We ran HSE06-D3(BJ)//r2SCAN+rVV10 on the etch step (*O)3SiCl + HF(g) + NH3(g) → (*O)2SiClF + *OH + NH3(g) (HF breaking the Si-O back bond, with NH3 as the proton's relay) on SiO2(101) (α-cristobalite, 4.9 Cl/nm²) (lateral cell size: 1.63 nm²) and found that its calculated electronic gap of the starting thin slab model, counting surface states is 7.76 eV, its energy of the highest occupied state of the initial slab, referenced to vacuum is -9.28 eV, its E_LUMO (slab, before reaction, vs. vacuum) is -1.51 eV, its calculated E_LUMO − E_HOMO of the reacted thin slab (surface states counted, any gas product removed) is 7.59 eV, its highest occupied energy level of the slab relative to vacuum after the reaction step and removal of any gaseous product is -9.10 eV and its vacuum-aligned lowest unoccupied level of the product slab, free of gaseous products is -1.51 eV. We ran HSE06-D3(BJ)//r2SCAN+rVV10 on the etch step (*Ge)(*Si)(*SiH)GeH + H2O2(g) → (*Ge)(*SiH)GeH(OH) + *Si(OH) (H2O2 breaking the Ge-Si back bond) on H/Si0.5Ge0.5(100)-(2×1) at a coverage of one H on each dimer atom (Ge bound before reaction to one H (1.54 Å), two Si (2.40 and 2.46 Å) and another Ge (2.44 Å), of which the 2.40 Å bond breaks, 1.22 nm² in-plane cell) (remark: its k-points omit Γ, so the gap may be too wide; one random arrangement of the alloy) and found that its calculated electronic gap of the starting thin slab model, counting surface states is 2.07 eV, its energy of the highest occupied state of the initial slab, referenced to vacuum is -5.26 eV, its E_LUMO (slab, before reaction, vs. vacuum) is -3.19 eV, its calculated E_LUMO − E_HOMO of the reacted thin slab (surface states counted, any gas product removed) is 2.11 eV, its highest occupied energy level of the slab relative to vacuum after the reaction step and removal of any gaseous product is -5.06 eV and its vacuum-aligned lowest unoccupied level of the product slab, free of gaseous products is -2.95 eV. When the etch step (*Si)SnF3 → *SiF + SnF2(g) (SnF2 leaving; once the site has reacted with 2 F2; Sn in place of the reacting Si atom) on F-terminated Si(100)-(2×1) (one F per dimer atom) (lateral cell size: 1.18 nm²) is calculated with HSE06-D3(BJ)//r2SCAN+rVV10 (remark: its k-points omit Γ, so the gap may be too wide), the calculated electronic gap of the starting thin slab model, counting surface states is 2.09 eV, the energy of the highest occupied state of the initial slab, referenced to vacuum is -7.54 eV and the E_LUMO (slab, before reaction, vs. vacuum) is -5.46 eV. We ran HSE06-D3(BJ)//r2SCAN+rVV10 on the etch step CHF3(g) → CHF2 (on 1 As) + F (on 1 Ga) (CHF3 breaking its C-F bond) on bare GaAs(110) slab (lateral cell size: 1.35 nm²) (remark: its k-points omit Γ, so the gap may be too wide) and found that its calculated electronic gap of the starting thin slab model, counting surface states is 2.03 eV, its energy of the highest occupied state of the initial slab, referenced to vacuum is -5.70 eV, its E_LUMO (slab, before reaction, vs. vacuum) is -3.67 eV, its calculated HOMO–LUMO gap of the thin slab at the transition state, including surface states is 2.03 eV and its calculated E_g of the thin slab with adsorbed products, surface states included is 2.03 eV. When the etch step (*Ge)GeH2Cl → *GeCl + GeH2(g) (GeH2 leaving) on slab of Ge(111) whose top-layer atoms are each capped with one H (lateral cell size: 1.25 nm²) is calculated with HSE06-D3(BJ)//r2SCAN+rVV10 (remark: its k-points omit Γ, so the gap may be too wide; the saddle covers only part of the step), the calculated HOMO–LUMO gap of the thin slab at the transition state, including surface states is 1.71 eV. We ran r2SCAN+rVV10 on the etch step (*N)(*O)2Si(NH2) + HCl(g) → (*N)(*O)SiCl(NH2) + *OH (HCl breaking the Si-O back bond) on NH2/OH/NH-terminated a-Si2N2O (1.7, 3.4 and 3.4 groups/nm², respectively) (attack on the 1.63 Å bond of the Si with pre-reaction bonds to O (1.63, 1.64 Å) and N (1.71, 1.72 Å), in a cell of 1.18 nm²) (remark: its edge-sharing tetrahedra may be unusually reactive; one patch of a glass that a learned potential made; one site of one small amorphous model; the surface is metastable, as it has a lower form) and found that its calculated E_g of the thin slab with adsorbed products, surface states included is 4.51 eV. We ran HSE06-D3(BJ)//r2SCAN+rVV10 on the etch step *Ga + *OH + HF(g) + HF(g) → *Ga-F + HF(g) + H2O(g) (HF turning OH into H2O, with a second HF as the proton's relay) on Ga2O3(010) (β phase) with a hydroxylated surface of 5.8 terminal and 5.8 bridging OH per square nanometre (lateral cell size: 1.37 nm²) and found that its calculated electronic gap of the starting thin slab model, counting surface states is 4.62 eV, its energy of the highest occupied state of the initial slab, referenced to vacuum is -7.80 eV, its E_LUMO (slab, before reaction, vs. vacuum) is -3.18 eV, its calculated E_LUMO − E_HOMO of the reacted thin slab (surface states counted, any gas product removed) is 4.52 eV, its highest occupied energy level of the slab relative to vacuum after the reaction step and removal of any gaseous product is -7.92 eV and its vacuum-aligned lowest unoccupied level of the product slab, free of gaseous products is -3.41 eV. We ran HSE06-D3(BJ)//r2SCAN+rVV10 on the etch step CCl4(g) → CCl3 (on 2 Ga) + Cl (on 1 Ga), where the CCl3 is held only through its Cl, with no bond from its C to the surface (CCl4 breaking its C-Cl bond) on bare GaN(10-10) (0.99 nm² cell) (remark: a structure isn't fully relaxed) and found that its calculated HOMO–LUMO gap of the thin slab at the transition state, including surface states is 0.70 eV. When the etch step *Zr + *OH + HF(g) + H2O(g) → *Zr-F + H2O(g) + H2O(g) (HF turning OH into H2O, with H2O as the proton's relay) on hydroxylated monoclinic ZrO2(001), with 7.5 bridging OH per nm² (1.07 nm² cell) is calculated with HSE06-D3(BJ)//r2SCAN+rVV10, the calculated electronic gap of the starting thin slab model, counting surface states is 5.52 eV, the energy of the highest occupied state of the initial slab, referenced to vacuum is -7.86 eV, the E_LUMO (slab, before reaction, vs. vacuum) is -2.35 eV, the calculated HOMO–LUMO gap of the thin slab at the transition state, including surface states is 5.49 eV, the calculated E_LUMO − E_HOMO of the reacted thin slab (surface states counted, any gas product removed) is 5.41 eV and the highest occupied energy level of the slab relative to vacuum after the reaction step and removal of any gaseous product is -7.87 eV. We ran HSE06-D3(BJ)//r2SCAN+rVV10 on the reaction O-H* + (O)2InMe* → (O)3In* + CH4 (later ligand exchange; following O-H* + InMe3 → O-InMe2* + CH4 and then O-H* + O-InMe2* → (O)2InMe* + CH4; the grafted In is bonded to two O and one OH of the surface) on hydroxylated α-Al2O3(0001), with 15.3 bridging OH per nm² (computational cell spanning 1.37 nm^2) and found that its calculated E_gap (thin slab, incl. surface states, before reaction) is 5.35 eV, its energy of the slab's highest occupied state with respect to vacuum prior to reaction is -6.22 eV, its pre-reaction slab LUMO (vs. vacuum) is -0.87 eV, its calculated HOMO–LUMO gap of the thin slab at the TS (including surface states) is 4.97 eV, its calculated electronic gap of the thin slab model with its surface states following the reaction and release of any volatile product is 4.64 eV and its highest occupied level of the slab relative to the vacuum level after the reaction and removal of any gaseous product is -6.46 eV. When the reaction N-Si(SiCl3)Cl2* + NH2 → N-Si(SiCl3)Cl(NH2)* + Cl (ligand's substitution by a radical; following N-H* + Si2Cl6 → N-Si(SiCl3)Cl2* + HCl; the grafted Si is bonded to one NH of the surface; SiCl3 = trichlorosilyl) on β-Si3N4(0001) with 6.0 NH2 and 6.0 NH per nm² (1.50 nm² cell) is calculated with r2SCAN+rVV10, the calculated E_gap (thin slab, incl. surface states, before reaction) is 3.39 eV and the calculated HOMO–LUMO gap of the thin slab at the TS (including surface states) is 1.25 eV. We ran HSE06-D3(BJ)//r2SCAN+rVV10 on the reaction O-H* + SiH(NMe2)3 → O-SiH(NMe2)2* + HNMe2 (first ligand exchange) on monoclinic HfO2(001) hydroxylated to 7.6 bridging OH/nm² (computational cell spanning 1.06 nm^2) and found that its calculated E_gap (thin slab, incl. surface states, before reaction) is 5.94 eV, its energy of the slab's highest occupied state with respect to vacuum prior to reaction is -7.85 eV, its pre-reaction slab LUMO (vs. vacuum) is -1.92 eV, its calculated HOMO–LUMO gap of the thin slab at the TS (including surface states) is 4.13 eV, its calculated electronic gap of the thin slab model with its surface states following the reaction and release of any volatile product is 4.88 eV and its highest occupied level of the slab relative to the vacuum level after the reaction and removal of any gaseous product is -6.08 eV.